Computed values

α-alumina, O-H pair (Oᵢ–Hᵢ), charge 0, spin 1/2, about C1 symmetry, nucleus: O with 2 Al at 1.80 to 1.89 Å and 1 O at 1.86 Å, part of the defect and with the most spin | DD-PBE0 on HSE06 geometries (remark: this charge is never the stable one) | ¹⁷O Fermi contact term -71.5 MHz | b(¹⁷O) in A∥ = a + 2b -106 MHz | ¹⁷O CQ -8.57 MHz | ∫(ρ↑ − ρ↓) dV over the atom's Voronoi cell 0.612 electrons
alpha-quartz SiO2 in P3221, B on Si's site, charge 0, spin 1/2, about C1 symmetry, nucleus: O with 1 Si at 1.66 Å, with the most spin | DD-PBE0 on HSE06 geometries | ¹⁷O Fermi contact term -49.8 MHz | b(¹⁷O) in A∥ = a + 2b -137 MHz | ¹⁷O CQ -16.1 MHz | ∫(ρ↑ − ρ↓) dV over the atom's Voronoi cell 0.952 electrons
sinoite (disilicon dinitride oxide), H-H pair (Hᵢ–Hᵢ), charge +1, spin 1/2, about C1 symmetry, nucleus: O with 2 Si at 1.62 to 1.63 Å, 2.42 Å from the atom with the most spin | r²SCAN on HSE06 geometries (remark: this charge is never the stable one; in a test radical the isotropic part was over 25% off the all-electron value) | ¹⁷O Fermi contact term -18.9 MHz | b(¹⁷O) in A∥ = a + 2b -4.48 MHz
HZO in Pc, No. 7, Al substitutional on Zr, polar orthorhombic phase, Hf and Zr in alternate (001) planes, charge 0, spin 1/2, about C1 symmetry, nucleus: O with 1 Al at 1.97 Å, 1 Hf at 2.35 Å and 1 Zr at 2.47 Å, with the most spin | DD-PBE0 on HSE06 geometries (remark: a lower, rearranged state exists) | ¹⁷O Fermi contact term -46.2 MHz | b(¹⁷O) in A∥ = a + 2b -121 MHz | ¹⁷O CQ -13.0 MHz | ∫(ρ↑ − ρ↓) dV over the atom's Voronoi cell 0.802 electrons